{"compound": "gas-phase dissociation MeNO2⁺ → CH2NO2 + H⁺", "system": "parent molecule: nitromethane", "method": "ωB97M-V//ωB97X-D3(BJ)", "remark": "not checked against measurements", "energy of dissociation at 0 K [eV]": 6.68}
{"compound": "pristine Co(0001)", "system": "O atom (bonded to 3 Co of the surface) of adsorbed atomic O, at a coverage of 1.19/nm²", "method": "PBEsol ΔSCF on r²SCAN+rVV10 geometries", "O 1s core-electron binding energy (CEBE) from EF on a scale anchored to one measured line [eV]": 529.76}
{"compound": "interstitial O in amorphous In-Ga-Zn-O with an In:Ga:Zn atomic ratio of 1:2:1", "system": "at a site where it rests at charge 0 as a peroxide ion, with O bonded to Ga at 1.91 Å, Zn at 1.94 Å, and O bonded to Ga at 1.87 Å", "method": "HSE06 (relaxed in HSE06)", "remark": "a learned potential made the glass; not checked against measurements, and a related check on crystals missed; the RPA puts such levels lower in energy; one site in one model", "(2-/0) charge transition level below the CBM [eV]": 1.16}
{"compound": "Si-terminated PtSi(011) slab (axes b < a < c) carrying adsorbed CH2CHCH", "method": "RPBE//rev-vdW-DF2", "remark": "the same calculation in rev-vdW-DF2 missed its lab check", "formation energy relative to CH4(g) and H2(g) [eV]": 2.74}
{"compound": "reaction Me-amd* + O* → CH3NC(CH3)NCH2* + OH* on Rh(111)", "system": "Me-amd: N,N'-dimethylacetamidinate", "method": "rev-vdW-DF2", "C–H distance in the transition state, breaking bond [Å]": 1.38, "d(H–O) at the transition state for the incipient bond [Å]": 1.41, "abs(ν_imag) at the TS, rigid slab [cm-1]": 1422, "net adsorbate charge at the transition state from Bader analysis [e]": -0.90, "ΔE_ZPE‡ for the forward reaction [eV]": -0.16}
{"compound": "wurtzite zinc monoxide", "space_group": "P63mc, no. 186", "system": "beryllium substitutional on zinc, charge-neutral", "method": "DFT (PBEsol)", "shortest Be–O interatomic distance [Å]": 1.70, "bond-stretching force constant k between Be and its nearest O neighbor [eV/Å²]": 3.1, "Be–O distance (2nd to 4th nearest O atoms) [Å]": 1.72, "radial force constant kr between Be and each of the 2nd to 4th closest neighbouring O atoms [eV/Å²]": 2.1}
{"compound": "heavily doped InGaZnO4 (R3m) in which 1.4×10²¹ hafnium atoms per cm³ replace 11.1% of the indium atoms", "system": "crystal with Ga and Zn in separate layers, periodic array of neutral dopants, at the undoped r2SCAN lattice, a competing form, site symmetry m", "method": "DFT (r2SCAN)", "remark": "not checked against measurements", "energy relative to the preferred form with site symmetry m [eV]": 0.00, "mean bond distance between the hafnium atom and its first neighbours [Å]": 2.103, "distance from Hf to its closest neighboring atom [Å]": 2.098, "max. Hf NN distance [Å]": 2.108, "displacement Δr of Hf relative to the host lattice site [Å]": 0.08}
{"compound": "diffusion of Fe through the fcc Cu lattice", "method": "DFT (PBEsol)", "remark": "the same calculation in r2SCAN missed its lab check", "relative stability of substitutional Fe (energy above the lowest-energy Fe state there) [eV]": 0.00, "energy of the Fe_Cu–V_Cu pair relative to the most stable Fe state there [eV]": 1.24}
{"compound": "a 5-layer stack of WS2 in AbA BaB AcA CaC AcA stacking", "system": "sites lettered from the bottom, anions in capitals", "method": "r²SCAN+rVV10", "remark": "not checked against measurements", "V_2 − V_1 (mean electrostatic potential at each layer's atoms, layers numbered from the bottom) [mV]": 7.2, "net electron transfer from layer 1 to the overlying layer 2 [×10¹² cm⁻²]": -0.10, "V_3 − V_2 (mean electrostatic potential at each layer's atoms, layers numbered from the bottom) [mV]": -55.0, "net electron transfer from layer 2 to the overlying layer 3 [×10¹² cm⁻²]": 1.70, "V_4 − V_3 (mean electrostatic potential at each layer's atoms, layers numbered from the bottom) [mV]": -0.9, "net electron transfer from layer 3 to the overlying layer 4 [×10¹² cm⁻²]": -0.02}
{"compound": "an isolated pair of neutral Li and Br atoms", "system": "lowest electronic state found", "method": "scalar-relativistic r²SCAN", "highest occupied molecular orbital energy at a separation of 0.35 Å [eV]": -3.09, "highest occupied molecular orbital energy at a separation of 0.4 Å [eV]": -3.18, "highest occupied molecular orbital energy at a separation of 0.45 Å [eV]": -3.51, "highest occupied molecular orbital energy at a separation of 0.5 Å [eV]": -3.95, "highest occupied molecular orbital energy at a separation of 0.6 Å [eV]": -4.43, "highest occupied molecular orbital energy at a separation of 0.7 Å [eV]": -4.50}
{"compound": "bare Ag(111)", "system": "ordered monolayer of the carboxylic acid C19H38O2 (R-COOH → RCOO* + ½ H2, R = octadecyl), 4.63 molecules per nm², 1 per cell", "method": "rev-vdW-DF2", "remark": "this kind of calculation missed its lab check; such tilts were far too large", "chain tilt θt away from the perpendicular to the surface [degrees]": 37}
{"compound": "zinc-blende gallium monophosphide", "space_group": "F-43m, no. 216", "system": "complex formed by a zinc substitutional on gallium and an oxygen substitutional on phosphorus, net spin moment: 0 μB for charge 0, 1 μB for charge -1", "method": "HISS", "remark": "one charge is never the lowest (negative U); such values missed their lab check", "optical ionization energy (vertical) for electron detrapping from charge -1 [eV]": 1.09, "vertical photoluminescence energy for hole capture at charge -1 [eV]": 1.45}
{"compound": "2H-WSe2 (space group P63/mmc) with N replacing 1.56% of the Se atoms (5.0×10²⁰ cm⁻³)", "system": "bulk layered material, ordered neutral dopants, lattice constants fixed at pristine r2SCAN+rVV10 values, SOC neglected", "method": "TASK on r²SCAN+rVV10 geometries", "remark": "not checked against measurements; its carriers are neither clearly free nor bound", "host-core-aligned shift of the conduction band minimum (CBM) with doping [eV]": 0.052, "unfolded spectral weight of the conduction band minimum [%]": 94, "N-projected weight of the conduction-band edge [%]": 0.1, "spin splitting at the bottom of the conduction band (E_minority − E_majority) [eV]": 0.015}
{"compound": "polar orthorhombic (Pca21) Hf0.5Zr0.5O2 with Gd on 3.12% of the cation sites and Ta on 3.12% of the cation sites", "system": "stress-free, one quasi-random Hf15Zr15GdTaO64 cell", "method": "HSE06 on r²SCAN+rVV10 geometries", "remark": "not checked against measurements; 4f levels left out", "theoretical E_gap (counting any defect levels) [eV]": 5.3}
{"compound": "bond scission of adsorbed MoOI that gives MoI* and O* on molybdenum (110)", "method": "optB88-vdW//rev-vdW-DF2", "remark": "the same calculation in rev-vdW-DF2 missed its lab check", "energy barrier for the surface reaction from the adsorbed initial state [eV]": 0.38}
{"compound": "(101) face of α-cristobalite (SiO2) bearing 4.9 single silanols (≡Si–OH) per square nanometre", "system": "reaction O-H* + SiH3(NiPr2) → O-SiH2(NiPr2)* + H2 (first ligand exchange), 1.63 nm² surface cell", "method": "r²SCAN+rVV10", "E_HOMO − E_vac of the slab after the reaction step with any gaseous product removed [eV]": -5.98, "position of the reacted slab's lowest empty electronic state relative to E_vac after release of any product gas [eV]": -1.03, "post-step minus pre-step surface dipole moment per cell (outward positive, any released gas excluded) [e Å]": 0.51}
{"compound": "decomposition of chemisorbed OH into hydrogen and oxygen adatoms on Ru(0001) pre-covered with 7.9 oxygen atoms per nm²", "system": "1.02 nm² surface supercell", "method": "RPBE//rev-vdW-DF2", "energy barrier for the surface reaction from the adsorbed initial state [eV]": 1.35, "reverse Ea relative to isolated adsorbed products [eV]": 1.23, "transition-state destabilization relative to the clean surface, both energies referenced to the gas (positive = less stable) [eV]": 0.92}
{"compound": "cobalt monoaluminide", "space_group": "Pm-3m, no. 221", "system": "antiphase boundary with (110) as its boundary plane, 1/2[1-11] shift plus lateral slip off the ideal position, plane biaxially compressed by 2%", "method": "RPBE on r²SCAN geometries", "remark": "the same calculation in r2SCAN missed its lab check", "planar fault energy [mJ/m²]": 962}
{"compound": "SiO2 on Si0.75Ge0.25(001) strained to Si", "system": "Si dangling bond (backed by two Si and one Ge, a model of the Pb1 centre) near the interface, 1.0 Å into the Si0.75Ge0.25 from interface 1, total charge 0, reaction: Si• + HCl → Si-Cl + H", "method": "LC-ωPBE + transition-state theory with a kT/h prefactor", "remark": "one path at one site in one model; a route with other bond changes is lower; not checked against measurements", "log10 kf (kf in s⁻¹, ZPE-corrected) at 125 °C": -8.3, "log10 kf (kf in s⁻¹, ZPE-corrected) at 400 °C": 0.6, "log10 of the ZPE-corrected reverse rate constant in s⁻¹ at 125 °C": 4.7, "log10 of the ZPE-corrected reverse rate constant in s⁻¹ at 400 °C": 8.3}
{"compound": "a-In-Ga-O (cation ratio In:Ga = 1:5)", "system": "O atom (bonded to 3 Ga; 2.53 Å from the defect) at an O vacancy (charge 0; the missing O was bonded to 3 Ga; nearest metals Ga at 1.5 Å, Ga at 1.6 Å, Ga at 2.3 Å, In at 3.1 Å and Ga at 3.4 Å)", "method": "DFT (r2SCAN)", "remark": "not checked against measurements; a learned potential made the glass; with the core hole its sign may differ", "ΔEB(O 1s, initial state) with respect to the pristine-film O average [eV]": 0.01, "initial-state chemical shift of the O 1s XPS binding energy from the same atom's defect-free value [eV]": 0.18}
{"compound": "fluorinated β-Ga2O3(010) with 11.6 F/nm²", "system": "top Ga atom (originally bonded to 3 F and 2 O) carrying 1 NMe2 (the surface has 1 F fewer), surface unit cell of 1.37 nm²", "method": "r²SCAN+rVV10", "remark": "the surface is metastable, as it has a lower form", "Bader charge of the Ga atom [e]": 1.98, "Q_Bader(ligands, total) [e]": -0.35, "outward displacement of the Ga atom [Å]": 0.04, "shortest bond length between the Ga atom and the surface [Å]": 1.86, "number of remaining Ga–surface bonds": 4}
{"compound": "amorphous Al2O3 film surface with an areal OH density of 7.2/nm²", "system": "reaction C3H9Si* + H2 → C3H10Si + H* at a full inhibitor layer of (diethylamino)trimethylsilane (bound by SiMe3(NEt2) + H* → SiC3H9* + C4H11N; 2.7 per nm²), 10 Pa gas pressure, 1.11 nm² cell", "method": "transition-state theory on r²SCAN+rVV10", "remark": "this method missed its lab check on layers' densities and losses; one patch of a glass that a learned potential made; the slab has a lower form; with estimated vibrations", "base-10 logarithm of the per-site net rate in s⁻¹ at 150 °C, assuming no competing reactions": -24.5, "base-10 logarithm of the per-site net rate in s⁻¹ at 250 °C, assuming no competing reactions": -19.4, "base-10 logarithm of the per-site net rate in s⁻¹ at 350 °C, assuming no competing reactions": -15.9, "base-10 logarithm of the per-site net rate in s⁻¹ at 450 °C, assuming no competing reactions": -13.3}
{"compound": "SnO2 (P42/mnm) with Nb on 2.08% of the Sn sites (5.7×10²⁰ cm⁻³)", "system": "periodic array of neutral dopants, at the undoped r2SCAN lattice, no spin-orbit coupling", "method": "DFT (r2SCAN)", "remark": "not checked against measurements; dopant states pin the Fermi level, so the carrier count is an estimate", "mean energy of the third-lowest Nb d level in the conduction band (above the valence band edge) [eV]": 3.59, "bottom of the third-lowest Nb d level in the conduction band (above the valence band edge) [eV]": 3.38, "top of the third-lowest Nb d level in the conduction band (above the valence band edge) [eV]": 3.68, "filling of the third-lowest Nb d level in the conduction band [%]": 0.0, "share on Nb of the third-lowest Nb d level in the conduction band [%]": 68}
{"compound": "amorphous In-Ga-Zn oxide (In:Ga:Zn = 4:2:3)", "system": "Ga atom (neighbours O at 1.81, 1.87 and 1.91 Å; nearest metal Zn at 2.95 Å; 1.91 Å from the defect) with the most spin in its sphere at an O vacancy (charge +1; the missing O was bonded to 1 In, 1 Ga and 1 Zn; nearest metals Ga at 1.9 Å, Zn at 2.4 Å, In at 2.5 Å, Zn at 2.9 Å and In at 3.5 Å)", "method": "LAK on r²SCAN geometries", "remark": "not checked against measurements; a learned potential made the glass; it may ionize in a larger cell; the isotropic part lacks core polarization; this form is never the stable one in HSE06", "A_iso(⁶⁹Ga) [MHz]": 2614, "⁶⁹Ga principal HFCC (smallest in magnitude) [MHz]": 2540, "intermediate-magnitude principal value of the ⁶⁹Ga hyperfine tensor [MHz]": 2542, "largest-magnitude ⁶⁹Ga A-tensor principal component [MHz]": 2759}
{"compound": "adsorbate-free GaN(10-10)", "system": "reaction AlCl3(g) → AlCl2* + Cl* (dissociative adsorption; AlCl2 goes to the N atom and Cl to the Ga atom) at two top atoms that surface each other across a trough (bare Ga and bare N), surface cell area 1.32 nm²", "method": "transition-state theory on HSE06-D3(BJ)//r²SCAN+rVV10", "remark": "r2SCAN+rVV10 missed its lab check on barriers", "log k (base 10, s⁻¹) referenced to the adsorbed state, T = 700 °C": 11.0, "log k (base 10, s⁻¹) referenced to the adsorbed state, T = 900 °C": 11.2, "log k (base 10, s⁻¹) referenced to the adsorbed state, T = 1100 °C": 11.4}
{"compound": "Al-doped polar orthorhombic HfO2 (Pca2₁) with Al on 6.25% of cation sites and charge-compensating vacancies on 1.56% of O sites", "system": "lattice-matched to the polar phase's (111) plane under -1% biaxial strain, own minimum-energy orientation, cation disorder from a single Hf30Al2O63 SQS", "method": "r²SCAN+rVV10", "remark": "not checked against measurements", "shortest cell edge in the pseudocubic setting [Å]": 4.990, "intermediate pseudocubic lattice parameter [Å]": 5.007, "pseudocubic long-axis length [Å]": 5.201}
{"compound": "vdW heterobilayer (top layer ZrS2, bottom layer GaSe, parallel orientation, AbbA CaB stacking)", "system": "stacking sequence read from the bottom up, capital letters denote anions, lattice-matched by strain", "method": "r²SCAN+rVV10", "remark": "not checked against measurements", "E − E(AbbA BcA) [meV per unit cell]": 12.96, "d_int (distance between the layers' facing atomic planes) [Å]": 3.224, "electrostatic potential jump from the vacuum below to the vacuum above [mV]": -5.2, "interlayer C-mode frequency (rigid-layer approximation) [cm-1]": 12.7, "interlayer breathing mode of rigid layers [cm-1]": 30.3, "areal density of electrons transferred from the bottom to the top layer [×10¹² cm⁻²]": 0.38}
{"compound": "gaseous ReI2", "system": "name: rhenium diiodide", "method": "B2GP-PLYP-D3(BJ)//ωB97X-D3(BJ)", "remark": "not checked against measurements; probably a little low, as the bonds to iodine come out too short", "vertical EA [eV]": 2.38, "VDE of the anion [eV]": 2.40}
{"compound": "TaI4 adsorbed on the (10-12) facet of TaSi2 with Si as the terminating layer", "method": "detailed balance with unit sticking on r²SCAN+rVV10//rev-vdW-DF2", "remark": "the same calculation in rev-vdW-DF2 missed its lab check on binding energies", "log10 of the thermal desorption rate constant k_des in s⁻¹ at 200 °C": -21.7, "log10 of the thermal desorption rate constant k_des in s⁻¹ at 300 °C": -14.8, "log10 of the thermal desorption rate constant k_des in s⁻¹ at 400 °C": -10.0}
{"compound": "Sr-doped polar orthorhombic HfO2 (Pca2₁) with Sr on 3.12% of cation sites and charge-compensating vacancies on 1.56% of O sites", "system": "(111) thin film under -1% biaxial strain, one quasirandom Hf31SrO63 supercell", "method": "r²SCAN+rVV10", "density [g/cm3]": 10.433, "effective polar phonon frequency ω_eff [cm-1]": 313}
{"compound": "wurtzite-structure AlN containing 16.7 at.% magnesium and 16.7 at.% zirconium relative to total cations", "system": "(0001) thin film under +1% biaxial strain, one quasirandom Al32Mg8Zr8N48 supercell", "method": "DFT-LDA", "remark": "not checked against measurements", "static dielectric constant perpendicular to c at fixed strain": 9.95, "ε33^S (static)": 14.35}
{"compound": "gaseous CoCp(CO)(NH3)⁺", "system": "doublet, cation of: ammine(carbonyl)(cyclopentadienyl)cobalt", "method": "ωB97X-D3(BJ)", "spin population (Hirshfeld) of coordinated CO": 0.00, "Hirshfeld spin population on coordinated ammonia": 0.01}